First-principles data

When TMSDMA on bare TiC(100) (molecular adsorbate, areal density 0.82 nm⁻²) is calculated with r2SCAN+rVV10 (remark: this method missed its lab check), the adsorbate binding energy E<sub>b</sub> (more negative = stronger binding) is -1.09 eV.

When a single Cu adatom on Al(111) under 1.5% of biaxial tension is calculated with transition-state theory on r2SCAN+rVV10 (remark: not checked against measurements; only a scale, as the barrier is under 3 kT), the hopping rate per path in the easiest direction at 25 °C is 8.6e+11 s⁻¹, the hopping rate per path in the easiest direction at 100 °C is 1.1e+12 s⁻¹, the hopping rate per path in the easiest direction at 250 °C is 1.4e+12 s⁻¹ and the hopping rate per path in the easiest direction at 400 °C is 1.7e+12 s⁻¹.

When the hydrogen interstitial next to the hydrogen interstitial in CdTe (cadmium telluride) (charge 0, D2d symmetry, local vibrational mode: the 2nd highest of 5, mainly a rattling of the whole H2 molecule, 2-fold degenerate) is calculated with RPBE at r2SCAN's lattice, the harmonic vibrational frequency (64-site supercell, single k-point) is 476 cm⁻¹.

We ran r2SCAN+rVV10 on an unsupported ultrathin film of rutile-phase SnO<sub>2</sub> (P42/mnm) consisting of 4 cation planes parallel to (110) (2×1 cell, 1 × (3 O replaced by 2 N) on each face per 43 Å² cell) (remark: not checked against measurements) and found that its surface energy per unit area (mean of both faces, relative to the crystal and free NH3 and H2O at 0 K) is 2.89 J/m2, its energy relative to the bulk rutile (P42/mnm) phase and free NH<sub>3</sub> and H<sub>2</sub>O at 0 K is 968.2 meV per cation, its substitution energy relative to the bare film per 3 O replaced with 2 N, with NH<sub>3</sub> as reactant and H<sub>2</sub>O as product (negative if favourable) is 3.679 eV, its magnitude of the vacuum-level offset between the two faces is 0.00 eV and its Δ(E<sub>vac</sub> − E<sub>VBM</sub>) relative to the bare film (bulk VBM, mean of the two faces) is -0.53 eV.

We ran DD-PBE0 on HSE06 geometries on As on N's site next to P on N's site in wurtzite GaN [P63mc] (charge +1, spin 1/2, about C1 symmetry, nucleus: Ga with 3 N at 1.92 to 1.93 Å and 1 P at 2.28 Å, 5.04 Å from the atom with the most spin) and found that its e²qQ/h for ⁶⁹Ga is 23.1 MHz and its atomic spin population (Voronoi partitioning) is 0.054 electrons.

We ran HISS on B on Si's site next to a vacancy of N in beta-Si3N4 [P63/m] (on the N site with 3 Si neighbours at a mean 1.73 Å, net spin 1 μB at charge -1 and 0 μB at charge -2) (remark: one charge is never the lowest (negative U); the pair isn't bound at some charges; such values missed their lab check) and found that its E<sub>rel</sub> (q = -1, from the q = -2 geometry) is 2.23 eV and its E<sub>rel</sub> (q = -2, from the q = -1 geometry) is 1.93 eV.

We ran HSE06 on r2SCAN geometries on a Ga atom (bonded to 4 O; 3.54 Å from the defect) at an O vacancy holding two H (charge 0; as two H on metals; the missing O was bonded to 2 Ga and 1 Zn; nearest metals Ga at 1.8 Å, Ga at 2.4 Å, Zn at 2.6 Å, Ga at 3.0 Å and Ga at 3.6 Å) in amorphous In-Ga-Zn oxide (In:Ga:Zn = 1:4:1) (remark: such values missed their lab check; a learned potential made the glass; includes a lasting rearrangement of the glass) and found that its ⁷¹Ga NMR quadrupolar coupling parameter C_Q is 20.8 MHz.

When an ordered monolayer of the silanetriol C7H10O3Si (O-H* + R-Si(OH)3 → O-Si(OH)2R* + H2O, R = benzyl) on 4H-SiC(0001):OH, with a 1:1 ratio of OH to top-layer Si atoms is calculated with r2SCAN+rVV10 on rev-vdW-DF2 geometries (remark: not checked against measurements; on the hexagonally stacked one of this polytype's two terraces; the silanes aren't cross-linked; a small difference, which magnifies errors), the ΔE<sub>rxn</sub> per additional molecule for a coverage change from 3.49 to 4.07 nm⁻² (exothermic if negative) is -0.2 eV and the ΔE<sub>rxn</sub> per additional molecule for a coverage change from 4.07 to 4.88 nm⁻² (exothermic if negative) is 3.3 eV.

We ran harmonic transition-state theory on RPBE//rev-vdW-DF2 on the surface reaction CH3NNH_ads → CH3NN_ads + H_ads on single-crystal Pt(111) and found that its base-10 logarithm of the forward reaction rate constant in s⁻¹ at 200 °C is 6.7, its base-10 logarithm of the forward reaction rate constant in s⁻¹ at 300 °C is 7.7, its base-10 logarithm of the forward reaction rate constant in s⁻¹ at 400 °C is 8.5, its log10 of the backward rate constant in site⁻¹ s⁻¹ at 300 °C and unit coverages is 3.5 and its common logarithm of the reaction probability per molecule striking the surface from the gas at 300 °C is -4.9.

We ran HSE06 on r2SCAN geometries on an O atom (bonded to 2 In and 1 Ga at 1.85 to 2.09 Å) in amorphous ternary oxide containing indium and gallium in a mole ratio of 2 to 1 (pristine, quenched model 8) (remark: such values missed their lab check; a learned potential made the glass) and found that its ¹⁷O quadrupole coupling constant (C_Q) is 5.59 MHz.

We ran DD-PBE0 on Si substituting for Hf at the (100) twin boundary in monoclinic HfO<sub>2</sub> (defect charge 0, 1 atom per 1.10 nm² of GB plane) (remark: not checked against measurements) and found that its energy change on moving the solute from a substitutional site in bulk HfO<sub>2</sub> to the most stable segregation site is -0.06 eV.

When a C atom (bonded to 3 H and C) of intact adsorbed Pt(MeCp)Me3 on clean (111) surface of rhodium (areal coverage of 1.01 per square nanometer) is calculated with RPBE ΔSCF on r2SCAN+rVV10 geometries (remark: not checked against measurements; partly dissociated, with a bond stretched by over 18%), the core-level C 1s binding-energy shift (relative to C bonded to 3 H and C in gaseous Pt(MeCp)Me3, after adding the adsorbate-free surface's work function) is -1.74 eV.

When an O atom (bonded to 4 Zn; 2.93 Å from the defect) at interstitial H (charge -1; as H on metal; nearest metals Zn at 1.7 Å, Zn at 1.7 Å, Zn at 2.6 Å, Zn at 2.7 Å and Zn at 3.0 Å) in amorphous In-Ga-Zn-O (In:Ga:Zn = 2:1:3) is calculated with r2SCAN meta-GGA (remark: not checked against measurements; a learned potential made the glass; usually not the lowest form at this charge; includes a lasting rearrangement of the glass; without the cell's charged background, about 0.2 eV higher per unit of positive charge; with the core hole its sign may differ), the O 1s binding energy shift in the initial-state approximation, relative to the O mean in the pristine film is -0.42 eV and the defect-induced initial-state shift in the O 1s binding energy of the same atom is 0.03 eV.

When the dissociation of adsorbed MoF<sub>6</sub> into adsorbed MoF<sub>5</sub> and F on H-covered, Si-terminated tetragonal MoSi<sub>2</sub>(112) (7.3 H nm⁻²) (cell cross-section 1.24 nm^2) is calculated with rev-vdW-DF2 (remark: the surface itself rearranges; the layer rearranges into a higher form than its reference, and a lower one may exist; the saddle is mainly another motion than the bond's breaking), the ΔZPE‡ (forward) is 0.00 eV.

We ran RPBE//r2SCAN+rVV10 on the reaction Cd* + 2 F* + SiI4(g) → Cd vacancy + CdFI(g) + SiFI3(g) at a top Cd atom (originally bonded to 7 F) on CdF<sub>2</sub>(111) surface (1.50 nm^2 surface supercell) (remark: r2SCAN+rVV10 missed its lab check on which materials etch) and found that its net reaction energy per atom removed is 0.74 eV.

We ran r2SCAN+rVV10 on an isolated slab with 6 metal-atom layers built from bulk P21/c ZrO<sub>2</sub> in the (-111) orientation (bare, doped with 1 N for O and 1 F for O per 44 Å² cell, dopants in the middle layers) (remark: not checked against measurements) and found that its N solution energy with HF and NH<sub>3</sub> as sources and H<sub>2</sub>O as sink is 1.665 eV per N and its doping-induced change in vacuum-level offset (absolute value) is 0.11 eV.